Calculated properties

Measurements on SiO2 (phase not stated) find a mean surface energy of 0.287 J/m². Within PET-MAD-S 1.6 (machine-learned potential), the (010) facet of silicon(IV) oxide (Pna2$_{1}$) (10.6 Å thin film) is found to have a specific surface energy of 2.14 J/m2.
The (11$\bar{2}$0) facet of Al1 Bi2 Ga1 (P3m1) (6.7 Å thin film) was studied in SevenNet-l3i5 (machine-learned potential), where its specific surface energy equals 0.26 J/m2.
The (11$\bar{2}$0) facet of As2 Ga1 In1 (P3m1) (4.2 Å thin film) was studied in PET-OMat-S (machine-learned potential), where its specific surface energy equals 0.35 J/m2.
Within PBEsol, the (001) facet of B1 baria (5.5 Å thin film) is found to have a specific surface energy of 0.28 J/m2.